Computed values

tetragonal Cr2Mn3Al [P4/mmm, no. 123], under biaxial strain of -1.5% in the (001) plane / DFT (r2SCAN) / unit-cell parameter a 2.767 Å / c-axis lattice parameter 8.617 Å / theoretical density 7.446 g/cm³ / mean nearest-neighbor separation 2.380 Å / shortest Cr–neighbor distance in the first coordination shell 2.330 Å / largest Cr–ligand distance in the first coordination shell 2.436 Å
rhombohedral K3WO3F3 [R3, no. 146] / DFT (r2SCAN) / unit-cell parameter a 6.230 Å / c-axis lattice parameter 15.25 Å / theoretical density 3.946 g/cm³ / mean nearest-neighbor separation 2.131 Å
AgPbBr3 [Pm], +1.2% biaxial strain in the (001) plane / DFT (r2SCAN) / unit-cell parameter a 6.091 Å / b 4.501 Å / c-axis lattice parameter 7.412 Å / theoretical density 4.949 g/cm³ / mean nearest-neighbor separation 2.826 Å / shortest Br–neighbor distance in the first coordination shell 2.662 Å
rhombohedral Tl3AsSe3 [R3m, no. 160], under 1.5 GPa pressure / hybrid DFT (HSE06) / unit-cell parameter a 9.879 Å / c-axis lattice parameter 7.086 Å / theoretical density 7.694 g/cm³ / mean nearest-neighbor separation 2.712 Å / shortest Tl–neighbor distance in the first coordination shell 3.148 Å / largest Tl–ligand distance in the first coordination shell 3.944 Å [experiment: Tl3AsSe3 (R3m) at ambient pressure: a = 9.8, c = 7.08 Å, density = 7.7 g/cm³]
monoclinic CsRb2InBr3Cl [Pm, no. 6], under biaxial strain of -1.6% in the (001) plane / DFT (r2SCAN) / unit-cell parameter a 8.247 Å / b 4.816 Å / c-axis lattice parameter 8.584 Å / theoretical density 3.558 g/cm³ / mean nearest-neighbor separation 3.303 Å / shortest Cl–neighbor distance in the first coordination shell 3.228 Å
orthorhombic Cd4HgS4Te [Imm2, no. 44], under biaxial strain of +2% in the (001) plane / hybrid DFT (HSE06) / unit-cell parameter a 4.361 Å / b 4.361 Å / c-axis lattice parameter 29.05 Å / theoretical density 5.447 g/cm³ / mean nearest-neighbor separation 2.599 Å / shortest S–neighbor distance in the first coordination shell 2.571 Å
monoclinic K2ScSbTe3S [Pm, no. 6] / DFT (r2SCAN) / unit-cell parameter a 7.590 Å / b 4.234 Å / c-axis lattice parameter 8.325 Å / theoretical density 4.271 g/cm³ / mean nearest-neighbor separation 2.951 Å / ∠(a, c) of the conventional cell 106.5 °
ZnTe / DFT (r2SCAN) / unit-cell parameter a 6.112 Å / theoretical density 5.613 g/cm³ / mean nearest-neighbor separation 2.647 Å / shortest Zn nearest-neighbor distance 2.647 Å [experiment: a = 6.104 Å (300 K), density = 5.7 g/cm³ (zincblende)]
tetragonal MgZn4Se5 [I-4m2, no. 119], under biaxial strain of -1.5% in the (001) plane / DFT (r2SCAN) / unit-cell parameter a 3.981 Å / c-axis lattice parameter 29.18 Å / theoretical density 4.889 g/cm³ / mean nearest-neighbor separation 2.459 Å / shortest Mg–neighbor distance in the first coordination shell 2.544 Å / largest Mg–ligand distance in the first coordination shell 2.544 Å
rhombohedral B2PSb [R3m, no. 160], [0001] axis strained uniaxially by +1.5% / DFT (r2SCAN) / unit-cell parameter a 3.470 Å / c-axis lattice parameter 34.61 Å / theoretical density 4.813 g/cm³ / mean nearest-neighbor separation 2.063 Å / shortest Sb–neighbor distance in the first coordination shell 2.182 Å / largest Sb–ligand distance in the first coordination shell 2.332 Å
orthorhombic Zr2AuZn [Cmmm, no. 65] / DFT (r2SCAN) / unit-cell parameter a 5.787 Å / b 8.099 Å / c-axis lattice parameter 3.246 Å / theoretical density 9.709 g/cm³ / mean nearest-neighbor separation 2.893 Å
orthorhombic LiZnP [Cmc21, no. 36] / hybrid DFT (HSE06) / unit-cell parameter a 4.015 Å / b 6.953 Å / c-axis lattice parameter 6.537 Å / theoretical density 3.759 g/cm³ / mean nearest-neighbor separation 2.475 Å / average distance between P and its 7 nearest neighbours 2.491 Å
tetragonal Zn2SiO4 [I-42m, no. 121] / DFT (r2SCAN) / unit-cell parameter a 4.736 Å / c-axis lattice parameter 7.700 Å / theoretical density 4.286 g/cm³ / mean nearest-neighbor separation 1.730 Å / shortest Si–neighbor distance in the first coordination shell 1.633 Å / largest Si–ligand distance in the first coordination shell 1.633 Å [experiment: Zn2SiO4 (willemite, R-3): density = 3.9 g/cm³]
triclinic AgSO4 [P-1, no. 2], under biaxial strain of -3% in the (010) plane / DFT (r2SCAN) / unit-cell parameter a 4.570 Å / b 4.827 Å / c-axis lattice parameter 7.967 Å / theoretical density 4.236 g/cm³ / mean nearest-neighbor separation 1.591 Å / shortest S–neighbor distance in the first coordination shell 1.475 Å
tetragonal Na2MgZnSb2 [P-4m2, no. 115] / hybrid DFT (HSE06) / unit-cell parameter a 4.826 Å / c-axis lattice parameter 6.827 Å / theoretical density 3.961 g/cm³ / mean nearest-neighbor separation 2.946 Å / average distance between Sb and its 8 nearest neighbours 2.956 Å
monoclinic V2Al3 [C2/m, no. 12], [001] axis strained uniaxially by +1% / DFT (r2SCAN) / unit-cell parameter a 9.190 Å / b 3.357 Å / c-axis lattice parameter 6.490 Å / theoretical density 4.217 g/cm³ / mean nearest-neighbor separation 2.598 Å / shortest V–neighbor distance in the first coordination shell 2.503 Å